Compound & Symmetry & System & Method & Calculated smallest direct gap [eV] & experiment \\
\hline
zinc-blende ZnS & F-43m & +3% uniaxial strain along [110] & DFT (PBEsol) & 1.953 & unstrained ZnS (zincblende, F-43m): band gap 3.7 eV (300 K) \\
CaAgSeCl & R-3m & +1.5% biaxial strain in the (0001) plane & revPBE0 & 3.369 & - \\
CLa2N2O2 & P-3m1, no. 164 & - & DD-RSH-CAM & 5.992 & - \\
potassium hexafluorostannate & P-31m, no. 162 & - & r2SCAN meta-GGA & 6.502 & - \\
Ge2O6ScTa & Amm2, no. 38 & - & HSE06 hybrid DFT & 4.303 & - \\
Br6KNaPb2 & R3, no. 146 & +0.8% uniaxial strain along [1-100] & LC-ωPBE & 7.969 & - \\
cuprite (copper(I) oxide) & - & +3% biaxial strain in the (110) plane, other dimensions held & PBE0 & 2.623 & unstrained Cu2O (Pn-3m): band gap 2.1 eV (298 K) \\
Al2AsP & P-4m2, no. 115 & - & HSE06 hybrid DFT & 2.150 & - \\